DFT results

(111)-oriented Mg₄Rh₆CuAs₆ surface (#229) by RPBE => hydrogen adsorption energy calculated with the RPBE functional -0.38 eV, RPBE Ead(CH₃) 1.03 eV, H adsorption energy minus CH₃ adsorption energy (RPBE) -1.40 eV
Sc2Ta3Hg2GaB10 (P3m1) by r²SCAN => magnetization M 0.00 μB per atom
Cu56Au12Si9 (R-3), (0001) surface, slab: large by BEEF-vdW, on RPBE's structures => H adsorption energy (BEEF-vdW) 0.27 eV, O adsorption energy (BEEF-vdW) 2.00 eV, E_ads(H) − E_ads(O) (BEEF-vdW) -1.73 eV
Y₂Te₃O₁₂ (#60) by HSE => enthalpy of formation -1.67 eV per atom